Compound, Symmetry, System, Theory, Remark, Result
Al3Li, "Pm-3m, No. 221", interstitial N atom, LAK + defect scattering theory, not checked against measurements, dρ_0/dc (c → 0) 9.79 μΩ cm per at.%
wurtzite GaN, P63mc, "Ge on N's site, charge 0, spin 1/2, about C1 symmetry, nucleus: Ga with 3 N at 1.93 to 1.96 Å and 1 Ge at 2.26 Å, 2.26 Å from the atom with the most spin", PBEsol on HSE06 geometries, the isotropic part lacks core polarization, "isotropic hyperfine parameter a(⁶⁹Ga) 27.8 MHz; b(⁶⁹Ga) (axial hf term, A∥ = a + 2b) 14.2 MHz"
CCHC(CHC)CHC* dissociation into CCHCCHC* and CHC* on Co(0001), -, -, optB88-vdW//rev-vdW-DF2, not checked against measurements, reaction energy with each species adsorbed separately 0.25 eV
wurtzite aluminum nitride, -, "interstitial As atom, charge state -1, free-carrier scattering neglected, defect concentration 1 × 10²⁰ cm⁻³", PBEsol (partly with r²SCAN force constants) + T-matrix and Boltzmann transport, "the same calculation in r2SCAN missed its lab check on dopants that give free carriers; the defect's scattering is probably a little low; rough, as an atom is too loosely held to be harmonic", defect contribution to the mean phonon scattering rate at 2 THz 210 ns⁻¹; defect contribution to the mean phonon scattering rate at 3 THz 270 ns⁻¹; defect contribution to the mean phonon scattering rate at 4 THz 180 ns⁻¹; defect contribution to the mean phonon scattering rate at 6 THz 190 ns⁻¹; defect contribution to the mean phonon scattering rate at 8 THz 200 ns⁻¹; defect contribution to the mean phonon scattering rate at 12 THz 200 ns⁻¹
Mn5Si3-type Zr5Si3, -, at the r2SCAN equilibrium geometry, LAK + Boltzmann transport with a constant mean free path, the same calculation in r2SCAN missed its lab check; a component's sign depends on the scattering that is assumed, ordinary low-field Hall coefficient R_H for B ∥ a at 295 K (negative for electrons) -1.09 ×10⁻¹⁰ m³/C; initial slope dρ_H/dB of the ordinary Hall resistivity at 295 K for B ∥ c (negative if electron-like) 3.69 ×10⁻¹⁰ m³/C; orientationally averaged weak-field ordinary Hall coefficient at 295 K 0.501 ×10⁻¹⁰ m³/C
scandium trialuminide (Al3Sc), "Pm-3m, No. 221", "(111) coherent twin boundary, compressed by 3% perpendicular to the plane, with the work term for that constant stress included", LDA on r²SCAN geometries, not checked against measurements, fault energy per unit area 62.1 mJ/m²
"NiSi2-on-NiSi2(111) thermal ALD (Si-terminated starting surface, Ni(PF3)4 pulse then SiH2Cl2 pulse)", -, "doses: 10 Pa for 2 s then 100 Pa for 10 s, with 5 s purges", a mean-field microkinetic model on optB88-vdW//rev-vdW-DF2 (worse than guessing on published processes), "this model missed its lab check; no growth of NiSi2; that may be false, as this functional puts deposition too far uphill", net Ni gain per ALD cycle at a substrate temperature of 100 °C 0.00 atoms/nm²; net Si gain per ALD cycle at a substrate temperature of 100 °C 0.00 atoms/nm²; net Ni gain per ALD cycle at a substrate temperature of 200 °C 0.00 atoms/nm²; net Si gain per ALD cycle at a substrate temperature of 200 °C 0.00 atoms/nm²; net Ni gain per ALD cycle at a substrate temperature of 300 °C 0.00 atoms/nm²; net Si gain per ALD cycle at a substrate temperature of 300 °C 0.00 atoms/nm²
*NH3 → *NH2 + *H on Mo(110) predosed with chlorine to 5.3 atoms nm⁻², -, lateral cell area: 1.12 nm², r²SCAN+rVV10//rev-vdW-DF2, "the same calculation in rev-vdW-DF2 missed its lab check on clean surfaces' barriers; the layer rearranges into a higher form than its reference, and a lower one may exist; any barrier to entering the layer is left out", E_TS − E(gas-phase reactant) -0.01 eV